Task: estimate the r²SCAN result for Ni₁₅FeMn₄ [#123].
Answer: V/N 11.1 Å³/atom

Q: What does r²SCAN give for Al₅Sc₄Ca [#123]?
A: The V/N is 20.2 Å³/atom.

Q: What does r²SCAN give for Cr₈ZnAg₃Se₁₆ [#160]?
A: The V/N is 21.5 Å³/atom.

Task: estimate the r²SCAN+U result for RuCoCsF₆ [#2].
Answer: V/N 16.1 Å³/atom